Task: estimate the r²SCAN result for the (11-1) surface of MgHg5S6 (C2).
Answer: surface energy 0.3 J m-2